Calculated properties

## H interstitial in 1:4:1 (In:Ga:Zn) amorphous In-Ga-Zn oxide, structure 3, 174 atoms per cell, E_F = E_C, μ = ½E(H2)
HSE06 (relaxed in HSE06) results
remark: a learned potential made the glass; the activation energy is too high, to judge by measurements
lowest formation energy plus long-range migration barrier (charge +1): 0.96 eV

## the aqueous cleavage of the Si-O bond of Si(OH)2F-OSi(OH)3 (a cluster model of SiO2) by H2F3⁻, 3 further explicit waters, etchant at 1 mol/L, an alternative to the lowest path found, associative path
ωB97M-V/SMD//B3LYP-D4 results
remark: this method missed its lab check
Gibbs energy barrier at 25 °C (largest rise from the reactants or any minimum reached first): 27.2 kJ/mol

## Al-doped tetragonal (P42/nmc) Hf0.5Zr0.5O2 with Al on 6.25% of cation sites and compensating vacancies on 1.56% of O sites, in-plane lattice fixed to the polar phase's (001) plane at -2% biaxial strain, most stable orientation of this phase, one Hf15Zr15Al2O63 special quasirandom structure
HSE06 on r2SCAN+rVV10 geometries results
remark: not checked against measurements
calculated band gap (counting any defect levels): 5.74 eV

## InGaZnO4 (space group P2/m), Ga on Zn's site next to Zn on Ga's site, Ga and Zn ordered in rows, charge +1, spin 1/2, about C1 symmetry, nucleus: Zn with 4 O at 1.95 to 2.04 Å, 2.04 Å from the atom with the most spin
DD-PBE0 on HSE06 geometries results
quadrupole coupling eQVzz/h of ⁶⁷Zn: 16.8 MHz
net spin on the atom (in its Voronoi cell): 0.002 electrons

## cyclo[CH(CH(CH3)2)CH2CH2CH(CH3)CH2CH2] adsorbed on Ru(10-11)
RPBE//rev-vdW-DF2 results
remark: the same calculation in rev-vdW-DF2 missed its lab check
adsorption energy (negative if bound): 0.43 eV
formation energy (against CH4(g) and H2(g)): 8.48 eV

## ZrAu4 (space group Pnma), r2SCAN structure, axes b < a < c
r2SCAN + Boltzmann transport with a constant mean free path results
remark: not checked against measurements
transverse orbital magnetoresistance Δρ/ρ (averaged over three axes, with field times mean free path at 100 T nm): 2.0 %
transverse orbital magnetoresistance Δρ/ρ (averaged over three axes, with field times mean free path at 1000 T nm): 49 %
longitudinal orbital magnetoresistance Δρ/ρ (averaged over three axes, with field times mean free path at 100 T nm): 1.1 %
longitudinal orbital magnetoresistance Δρ/ρ (averaged over three axes, with field times mean free path at 1000 T nm): 20 %

## the reaction SiClCH3* → CH3* + SiCl* on Si-terminated MnP-type RhSi(011) (axes b < a < c)
r2SCAN+rVV10//rev-vdW-DF2 results
remark: the same calculation in rev-vdW-DF2 missed its lab check
activation barrier from the adsorbed reactant: 1.00 eV

## [Al(C2H6O7P2)(H2O)5]⁺(aq), octahedral, singlet, ligand bound by 1 phosphoryl O, protonated at alcohol O and phosphoryl O ×2; ligand, in any protonation state: 1-hydroxyethane-1,1-diphosphonate
B3LYP-D4/C-PCM with no outer waters results
O-H bond length of the most positive H: 0.972 Å
zero-point energy: 620.4 kJ/mol
coordination number of Al: 6

## the reaction CH3NH2* → CH2NH2* + H* on Si-terminated ZrSi2(021) (axes c < a < b)
r2SCAN+rVV10//rev-vdW-DF2 results
remark: the same calculation in rev-vdW-DF2 missed its lab check
activation barrier from the adsorbed reactant: 1.18 eV
energy of the transition state relative to the gas-phase reactant: 0.05 eV

## SiCl4 adsorbed on β-Si3N4(0001) with 6.0 Cl and 6.0 NH per nm², coverage 0.67 per nm², intact
RPBE-D3//r2SCAN+rVV10 results
remark: not checked against measurements
adsorption energy (negative if bound): -0.30 eV

## the gas-phase ion-pair formation e⁻ + CrCl4 → CrCl3⁺ + Cl⁻ + e⁻
PBE0-D3(BJ)//ωB97X-D3(BJ) results
remark: not checked against measurements
thermochemical threshold energy at 0 K: 9.13 eV

## gas-phase dissociation Si(OH)(OEt)2⁻ → Si(OEt)2⁻ + OH
ωB97M-V//ωB97X-D3(BJ) results
remark: not checked against measurements
dissociation energy at 0 K: 5.07 eV